## SrMg9Ag2 (No. 191), lead replacing silver, on 1 of 12 sublattice sites
BEEF-vdW results
mean density of states in a window of roughly ±0.4 eV centred on EF: 0.394 states/eV per atom

## TiIrGe (P-6m2), Ga substituting for Ge, 1 in 12
GGA-PBEsol results
mean density of states in a window of roughly ±0.4 eV centred on EF: 0.628 states/eV per atom

## C14 Laves phase CaCd2, sodium replacing calcium, on 1 of 12 sublattice sites
GGA-PBEsol results
mean density of states in a window of roughly ±0.4 eV centred on EF: 0.455 states/eV per atom

## δ-AuSn
r²SCAN results
mean density of states in a window of roughly ±0.4 eV centred on EF: 0.306 states/eV per atom